First-principles data

Compound	System	Method	Remark	Average chain tilt angle with respect to the surface normal [deg]
clean (001) surface of monoclinic HfO2	ordered monolayer of the phosphonic acid C4H11O3P (R-PO(OH)2 → RPO3H* + H*, R = butyl, H* on a surface anion), grafting density 2.53 molecules/nm², 2 per simulation cell	rev-vdW-DF2	this kind of calculation missed its lab check; such tilts were far too large; protons moved, so the layer isn't quite the equation's product; includes a rearrangement of the surface	55
bare α-Al2O3(0001)	ordered monolayer of the thiol C11H22S (R-SH → RS* + H*, R = undec-10-enyl, H* on a surface anion), 3.41 molecules per nm², 2 per cell	rev-vdW-DF2	this kind of calculation missed its lab check; such tilts were far too large	52.5
clean cobalt (0001) surface	ordered monolayer of the carboxylic acid C13H26O2 (R-COOH → RCOO* + ½ H2, R = dodecyl), grafting density 5.44 molecules/nm², 2 per simulation cell	rev-vdW-DF2	this kind of calculation missed its lab check; such tilts were far too large	24
clean (001) surface of monoclinic WO3	ordered monolayer of the phosphonic acid C8H19O3P (R-PO(OH)2 → RPO3H* + H*, R = octyl, H* on a surface anion), grafting density 3.69 molecules/nm², 2 per simulation cell	rev-vdW-DF2	this kind of calculation missed its lab check; such tilts were far too large; protons moved, so the layer isn't quite the equation's product	49.5
clean (101) facet of anatase-phase TiO2	ordered monolayer of the thiol C11H24S (R-SH → RS* + H*, R = undecyl, H* on a surface anion), grafting density 3.45 molecules/nm², 2 per simulation cell	rev-vdW-DF2	this kind of calculation missed its lab check; such tilts were far too large; protons moved, so the layer isn't quite the equation's product	52.5
Si(111) with every atop Si site capped by one H atom	ordered monolayer of the alkene C14H25F3 (Si-H* + R-CH=CH2 → Si-CH2CH2R*, R = 12,12,12-trifluorododecyl), grafting density 3.91 molecules/nm², 2 per simulation cell	rev-vdW-DF2	this kind of calculation missed its lab check; such tilts were far too large	47.5
clean copper (100) surface	ordered monolayer of the carboxylic acid C13H26O2 (R-COOH → RCOO* + ½ H2, R = dodecyl), grafting density 5.26 molecules/nm², 2 per simulation cell	rev-vdW-DF2	this kind of calculation missed its lab check; such tilts were far too large	30
hydroxylated α-quartz SiO2(0001) (9.7 geminal silanols/nm²)	ordered monolayer of the silanetriol C11H24O3Si (O-H* + R-Si(OH)3 → O-Si(OH)2R* + H2O, R = undec-10-enyl), grafting density 3.25 molecules/nm², 2 per simulation cell	rev-vdW-DF2	this kind of calculation missed its lab check; such tilts were far too large; the silanes aren't cross-linked; includes a rearrangement of the surface	54
clean ruthenium (0001) surface	ordered monolayer of the thiol C12H10S (R-SH → RS* + ½ H2, R = biphenyl-4-yl), grafting density 3.97 molecules/nm², 2 per simulation cell	rev-vdW-DF2	this kind of calculation missed its lab check; such tilts were far too large	24
bare W(110)	ordered monolayer of the sulfonic acid C6H6O3S (R-SO3H → RSO3* + ½ H2, R = phenyl), 4.04 molecules per nm², 2 per cell	rev-vdW-DF2	this kind of calculation missed its lab check; such tilts were far too large	6.5
bare Mo(110)	ordered monolayer of the phosphonic acid C8H19O3P (R-PO(OH)2 → RPO3* + H2, R = octyl), 4.09 molecules per nm², 2 per cell	rev-vdW-DF2	this kind of calculation missed its lab check; such tilts were far too large	43
bare TiN(100)	ordered monolayer of the amine C12H27N (R-NH2 → RNH2*, R = dodecyl), 3.2 molecules per nm², 2 per cell	rev-vdW-DF2	this kind of calculation missed its lab check; such tilts were far too large	56.5
clean Cu2O(111)	ordered monolayer of the phosphonic acid C6H2F5O3P (R-PO(OH)2 → RPO3H* + H*, R = pentafluorophenyl, H* on a surface anion), grafting density 2.15 molecules/nm², 2 per simulation cell	rev-vdW-DF2	this kind of calculation missed its lab check; such tilts were far too large; a non-stoichiometric surface may be more stable; a proton has passed between the heads, so the equation gives their average form; includes a rearrangement of the surface	25
clean silver (111) surface	ordered monolayer of the thiol C4H10S (R-SH → RS* + ½ H2, R = butyl), grafting density 5.56 molecules/nm², 2 per simulation cell	rev-vdW-DF2	this kind of calculation missed its lab check; without the metal adatoms that real thiolates bind; such tilts were far too large	9.5
bare Au(111)	ordered monolayer of the phosphonic acid C18H39O3P (R-PO(OH)2 → RPO3H* + ½ H2, R = octadecyl), 3.92 molecules per nm², 2 per cell	rev-vdW-DF2	this kind of calculation missed its lab check; such tilts were far too large; without the herringbone reconstruction	48
clean GaN(10-10)	ordered monolayer of the thiol C8H18S (R-SH → RS* + H*, R = octyl, H* on a surface anion), grafting density 2.43 molecules/nm², 2 per simulation cell	rev-vdW-DF2	this kind of calculation missed its lab check; such tilts were far too large	64
clean AlN(10-10)	ordered monolayer of the thiol C18H38S (R-SH → RS* + H*, R = octadecyl, H* on a surface anion), grafting density 4.32 molecules/nm², 2 per simulation cell	rev-vdW-DF2	this kind of calculation missed its lab check; such tilts were far too large	40
clean (-111) surface of monoclinic ZrO2	ordered monolayer of the phosphonic acid C6H7O3P (R-PO(OH)2 → RPO3H* + H*, R = phenyl, H* on a surface anion), grafting density 4.51 molecules/nm², 2 per simulation cell	rev-vdW-DF2	this kind of calculation missed its lab check; such tilts were far too large	19.5
bare rutile SnO2(110)	ordered monolayer of the thiol C8H18S (R-SH → RS* + H*, R = octyl, H* on a surface anion), grafting density 4.66 molecules/nm², 2 per simulation cell	rev-vdW-DF2	this kind of calculation missed its lab check; sensitive to the slab's thickness; such tilts were far too large; the slab's gap closes, so charge may pass between its sides	29.5